When C in an interstitial position in β-gallium sesquioxide [#12] (charge +3, spin 1/2, about Cs symmetry, nucleus: Ga with 6 O at 1.91 to 2.11 Å, 4.84 Å from the atom with the most spin, mean of 2 alike) is calculated with DD-PBE0 on HSE06 geometries (remark: this charge is never the stable one; the isotropic part lacks core polarization), the isotropic hf interaction constant a of ⁶⁹Ga is 14.8 MHz and the ⁶⁹Ga anisotropic hyperfine parameter b (A∥ = a + 2b) is 0.73 MHz. When Ti in an interstitial position in hexagonal gallium mononitride (charge +1, spin 3/2, about C3v symmetry, nucleus: Ga with 4 N at 1.92 to 1.95 Å, 4.08 Å from the atom with the most spin, mean of 3 alike) is calculated with PBEsol on HSE06 geometries (remark: the ground state is unsure; the isotropic part lacks core polarization), the isotropic hf interaction constant a of ⁶⁹Ga is -0.45 MHz and the ⁶⁹Ga anisotropic hyperfine parameter b (A∥ = a + 2b) is -0.53 MHz. We ran r2SCAN on HSE06 geometries on a complex of a vacancy on the P sublattice and a vacancy on the Ga sublattice in zinc-blende gallium monophosphide (charge +1, spin 1/2, about Cs symmetry, nucleus: Ga with 4 P at 2.34 to 2.38 Å, 2.35 Å from the atom with the most spin, mean of 2 alike) (remark: the isotropic part lacks core polarization; in a test radical the isotropic part was over 25% off the all-electron value) and found that its isotropic hf interaction constant a of ⁶⁹Ga is -39.1 MHz and its ⁶⁹Ga anisotropic hyperfine parameter b (A∥ = a + 2b) is 3.93 MHz. When a complex of a vacancy on the In sublattice and Hf incorporated on the In sublattice in indium gallium zinc oxide (InGaZnO4) [#10] (Ga and Zn ordered in rows, charge -1, spin 1/2, on the In site with 6 O at a mean 2.19 Å and the In site with 6 O at a mean 2.19 Å, about C1 symmetry, nucleus: Ga with 5 O at 1.87 to 2.17 Å, 4.8 Å from the atom with the most spin) is calculated with r2SCAN on HSE06 geometries (remark: the isotropic part lacks core polarization; in a test radical the isotropic part was over 25% off the all-electron value), the isotropic hf interaction constant a of ⁶⁹Ga is -7.75 MHz and the ⁶⁹Ga anisotropic hyperfine parameter b (A∥ = a + 2b) is 0.31 MHz.